Relaxed structures from a DFT study of the aqueous cleavage of the Si-Si bond of Si(SiH3)F2-SiH3 (a cluster model of silicon) by HF; 3 further explicit waters

They can include metastable forms and fragments. Learned potentials proposed many of the starting structures.

The products' complex (3 F, 13 H, 3 O and 3 Si atoms, singlet), relaxed in B3LYP-D4 in a continuum of water:
22
pbc="F F F"
F 1.927 -2.212 0.887
Si 1.382 -0.929 -0.038
F 2.821 -0.17 0.007
Si 0.653 -2.277 -1.808
Si -2.757 -0.826 0.403
F 0.381 -0.389 1.141
O 1.32 2.942 0.001
O -0.079 2.235 2.23
O 0.849 0.659 -1.088
H -0.45 -1.635 -2.566
H 1.808 -2.482 -2.722
H 0.204 -3.596 -1.297
H -2.688 -0.339 1.801
H -1.99 -2.089 0.27
H -4.173 -1.074 0.033
H -2.186 0.193 -0.512
H 1.079 1.575 -0.684
H 2.253 3.069 0.232
H -0.084 0.712 -1.359
H 0.847 2.811 0.863
H -0.113 1.292 1.991
H -1.004 2.529 2.214
